Simulation summary

According to r2SCAN, W diffusion along the coincidence interface of Ru(0001) with Al-terminated α-Al2O3(0001) (matched at 3:1 surface cells, rotated by 30°, Al2O3 strained by -1.6% and -1.6%) (remark: this method missed its lab check; an idealized interface; not relaxed in its magnetic state; the cell's two interfaces act on each other across the thin layer) has a relative energy of the substitutional W–vacancy pair on Ru sites, referenced to the most stable W state there of 0.94 eV.